formula  symmetry  theory  remark  orientationally averaged effective hole mass (harmonic average) [m_e]
Sr2HfSnO6  P4/mbm  r²SCAN  doubtful  2.127
rhombohedral cesium tribromogermanate  R3m  GGA-PBEsol  -  0.052